[r2SCAN meta-GGA] PuScO₄ (space group #13): mass density = 8.48 g/cm³, E_compound − E_competing phases = 20 meV/atom, E_coh per atom = 6.48 eV atom⁻¹
[r2SCAN+rVV10] Bi₅Au₃Cs₂ (space group #72): theoretical bandgap = 0.00 eV
[r2SCAN meta-GGA] Rh₃NiSr₂ (0001) (space group #166) (remark: on (0001), with the saddle 0.76 eV below the gas): E_a(H₂O(g) dissociative adsorption, r2SCAN) = 0.00 eV
[r2SCAN+rVV10] Nd3ZnO (space group Cmcm), (010) surface: specific surface energy = 1.18 J/m2
[RPBE] Sn₄Na₁₅ (110) (space group #220) (remark: on the second side of (110), O next to Na, H to Na and Sn): dissociation barrier of adsorbed H₂O (RPBE) = 0.44 eV, E_TS for H₂O dissociation in RPBE = -0.146 eV, E_ads(dissociated H₂O, adjacent fragments, RPBE) = -0.95 eV
[the study of adsorption in BEEF-vdW (on RPBE's structures)] WMgB (010) (space group #63): standard deviation of the hydrogen adsorption energy over the BEEF-vdW ensemble = 0.10 eV, BEEF-vdW ensemble spread in ΔE_ads(CO) = 0.30 eV, Bayesian error estimate (BEEF-vdW) for the difference in hydrogen and CO adsorption energies = 0.24 eV
[r2SCAN meta-GGA] La2Ni3Ir (space group R-3m), neutral La vacancy: change in total cell magnetization due to one vacancy = 0.00 μB
[the study of adsorption in HSE06+D4 (starting from r2SCAN+rVV10's structures)] NbZr₂BiO₈ (001) (space group #2), slab: large: adsorption energy E_ads of CO calculated using HSE06 with the D4 dispersion correction = -0.32 eV
[G0W0@r2SCAN] matlockite-type SrClF (space group P4/nmm), atoms: as cut: theoretical G₀W₀ gap = 9.25 eV
[HSE06 hybrid DFT] trirutile-type MgBi₂O₆: theoretical bandgap = 1.09 eV; vs measured: optical gap 1.61 eV (diffuse reflectance)
[r2SCAN+rVV10] Ac₅BaSe₈ (space group #82): shear modulus = 28 GPa, modulus of elasticity = 73 GPa
[the study of adsorption in HSE06 (starting from r2SCAN+rVV10's structures)] NbSeBr₃ (010) (space group #13): DFT-HSE06 adsorption energy of atomic hydrogen = 1.17 eV
[r2SCAN meta-GGA] Re2Fe7 (space group P-3m1): average vacancy-set energy = 1.94 eV
[r2SCAN meta-GGA] ThSrO₃ (space group #62): formation enthalpy = -3.63 eV atom⁻¹
[r2SCAN meta-GGA] LaNi2Zn3 (space group P6/mmm): net spin moment = 0.00 μ_B/atom
[r2SCAN+rVV10] MgAg₂Br₄ (space group #121): mass density = 4.44 g/cm³, E_compound − E_competing phases = 85 meV/atom, E_coh per atom = 2.89 eV atom⁻¹
[r2SCAN meta-GGA] MgLa₂O₄ (100) (space group #64) (remark: may be polar): specific surface energy = 2.37 J/m2
[DFT (PBEsol)] Bi₂Ag₂La (space group #63), compare: mixture: volume calculated with the PBEsol functional = 25.12 Å³ per atom, PBEsol formation energy = -0.480 eV atom⁻¹
[r2SCAN+rVV10] InBi₄Se₇ (space group #156): atomic volume = 29.2 Å³ per atom
[r2SCAN, from the Fermi surface] Al₃Co₄Si (space group #229): average unscreened plasma frequency = 4.51 eV
[r2SCAN meta-GGA] Ti₆₃Sc (space group #42): mass density = 4.57 g/cm³, E_compound − E_competing phases = 27 meV/atom, E_coh per atom = 4.65 eV atom⁻¹, D(E_F) = 0.81 per eV per atom
[HSE06+D3] In(CH2N2)(CH3PO3N2)(CH5PO3N2)2(OH)·2H2O (space group P1): theoretical bandgap = 5.30 eV
[the study of doping limits (r2SCAN+rVV10, against HSE06's band edges)] MoSeS (space group #164): lowest Fermi level attainable by p-type doping, referenced to the VBM = -0.99 eV
[r2SCAN meta-GGA] GaCo₄Fe₃ (100) (space group #123) (remark: on the FeCo side of (100), next to Co and Fe): activation barrier E_a for H₂O(ads) dissociation calculated with the r2SCAN functional = 0.49 eV, transition-state (TS) energy for H₂O splitting at the r2SCAN level = -0.01 eV, E_ads(dissociated H₂O, adjacent fragments, r2SCAN) = -1.56 eV
[r2SCAN+rVV10] Bi₃SiS₆ (space group #36): B_0 = 50 GPa
[HSE06 hybrid DFT] ordered AgTe₁.₅S₀.₅ (space group #9): theoretical min. direct gap = 0.60 eV, theoretical E_g (with SOC) = 0.32 eV
[HSE06 hybrid DFT] Rb₂O₂ (space group #71): theoretical min. direct gap = 3.48 eV, theoretical E_g (with SOC) = 3.40 eV
[r2SCAN, against HSE06's band edges] BaSrO2 (space group R-3m), interstitial Cl: defect donor level below the conduction band edge = 3.23 eV
[r2SCAN+rVV10] AgNO₂ (space group #44): mass density = 4.99 g/cm³, E_compound − E_competing phases = 103 meV/atom, E_coh per atom = 3.60 eV atom⁻¹; vs measured: density 4.45 g/cm³ (293 K)
[r2SCAN+rVV10, against HSE06's band edges] CdI2-type SiS₂ (space group #164), C at an interstitial site: defect donor level below the conduction band edge = 0.55 eV, acceptor charge transition level referenced to the VBM = 2.19 eV, deepest defect level measured from the nearest band edge = 0.84 eV
[r2SCAN meta-GGA] D03 CoFe₃: mass density = 8.22 g/cm³, E_compound − E_competing phases = 17 meV/atom, E_coh per atom = 4.79 eV atom⁻¹, D(E_F) = 0.32 per eV per atom
[r2SCAN meta-GGA] In₃₁AsN₃₂ (space group #221): net spin moment = 0.00 μ_B/atom